DFT results

tetragonal InPt2U2 in P4/mbm, No. 127 was studied in DFT (PBEsol) (remark: not the ground state), where its formation energy per atom equals -0.40 eV/atom.

cubic GaS4Ta4Te4 in F-43m, No. 216 was studied in HSE06 hybrid DFT, where its formation energy per atom equals -0.83 eV/atom.

A 2D sheet of monoclinic S2Se2SnZr in C2/m, No. 12 (thickness 1 layer) was studied in r2SCAN+D3(BJ), where its formation energy per atom equals -1.00 eV/atom.

PbHgSn2Se4 in Cccm was studied in WC (remark: doubtful: it includes the strain energy of another functional's geometry), where its formation energy per atom equals -0.46 eV/atom.

Sr3CoC3N3 in P63/m was studied in HSE06 hybrid DFT, where its formation energy per atom equals -0.58 eV/atom.

Within HSE06 hybrid DFT, PbI2 in P3m1 (remark: doubtful: it includes the strain energy of another functional's geometry) is found to have a formation energy per atom of -0.81 eV/atom. When PbI2 (P-3m1) is measured, the formation enthalpy is -175.48 kJ/mol (298 K).

HfZr6N7 in I4/mmm was studied in PET-OMAD-S (machine-learned potential), where its formation energy per atom equals -1.97 eV/atom.

rhombohedral O12Sb6Te in R-3, No. 148 was studied in r2SCAN+rVV10 (remark: doubtful: it includes the strain energy of another functional's geometry), where its formation energy per atom equals -1.41 eV/atom.

TaNb4Ge3 in I4/mcm was studied in r2SCAN meta-GGA, where its formation energy per atom equals -0.52 eV/atom.

Within r2SCAN+rVV10+SOC, Pt2AuSn4 in R-3m (remark: doubtful: it includes the strain energy of another functional's geometry) is found to have a formation energy per atom of -0.41 eV/atom.

Within HSE06 hybrid DFT, hexagonal B8V3W in P6/mmm, No. 191 (remark: doubtful: it includes the strain energy of another functional's geometry) is found to have a formation energy per atom of -0.62 eV/atom.

Within WC, tetragonal lead chromate (PbCrO4) in I4_1/a, No. 88 (remark: doubtful: it includes the strain energy of another functional's geometry) is found to have a formation energy per atom of -1.71 eV/atom. As measured, PbCrO4 (P21/c) has a formation enthalpy of -930.9 kJ/mol (298.15 K).

tetragonal ordered Sr0.5Ca0.5O in I4_1/amd, No. 141 was studied in HSE06 hybrid DFT, where its formation energy per atom equals -2.88 eV/atom.

Within mBEEF, orthorhombic CdHg4SeTe4 in Imm2, No. 44 (remark: doubtful: it includes the strain energy of another functional's geometry) is found to have a formation energy per atom of -0.30 eV/atom.

Within DFT (PBEsol), rhombohedral InLu3S6 in R-3, No. 148 is found to have a formation energy per atom of -1.63 eV/atom.

monoclinic Ga4InN3PSb in Cm, No. 8 was studied in PET-OMat-S (machine-learned potential), where its formation energy per atom equals -0.09 eV/atom.

tetragonal AgCu2Hf2Pd in I4/mmm, No. 139 was studied in optPBE-vdW, where its formation energy per atom equals -0.31 eV/atom.

Within DFT (PBEsol), Cs2PtCl2Br2 in Pmm2 is found to have a formation energy per atom of -1.36 eV/atom.

Within rVV10, Hf2Zr3Se7Te3 in Cm is found to have a formation energy per atom of -1.14 eV/atom.

rhombohedral O2ScSn in R-3m, No. 166 was studied in MACE-MPA-0 (machine-learned potential), where its formation energy per atom equals -2.57 eV/atom.

LaIr2SiGe in I212121 was studied in DFT (PBEsol), where its formation energy per atom equals -0.93 eV/atom.

triclinic AsBe2Sb3SiSn in P1, No. 1 was studied in DFT-LDA (remark: doubtful: it includes the strain energy of another functional's geometry), where its formation energy per atom equals 0.02 eV/atom.

Within r2SCAN+D3(BJ)-ATM, monoclinic Ga4In5Zn in C2/m, No. 12 is found to have a formation energy per atom of 0.09 eV/atom.

Within rMS-RPBEl, a 2D sheet of monoclinic Hf2S3Se5Ta2 in Pm, No. 6 (thickness 1 layer) (remark: doubtful: it includes the strain energy of another functional's geometry) is found to have a formation energy per atom of -1.07 eV/atom.